Calculated properties

Within RPBE, InP (space group P63mc) (wurtzite structure, in shear on (0001) along [1-100], other stresses relaxed) (remark: the same calculation in r2SCAN missed its lab check) is found to have a τ<sub>ideal</sub> (true shear stress, first peak) of 5.27 GPa.
Within PBEsol, cubic AlP (space group #216) (in shear on (111) along [11-2], other stresses relaxed) (remark: the same calculation in r2SCAN missed its lab check; another distortion may set in much earlier) is found to have a τ<sub>ideal</sub> (true shear stress, first peak) of 5.61 GPa.
hexagonal WC (space group #187) (WC-type structure, in shear on (10-10) along [0001], other stresses relaxed) was studied in PBEsol (remark: the same calculation in r2SCAN missed its lab check), where its τ<sub>ideal</sub> (true shear stress, first peak) equals 34.9 GPa.
cubic AlCo (space group #221) (in shear on (110) along [1-11], other stresses relaxed) was studied in RPBE (remark: the same calculation in r2SCAN missed its lab check), where its τ<sub>ideal</sub> (true shear stress, first peak) equals 12.4 GPa.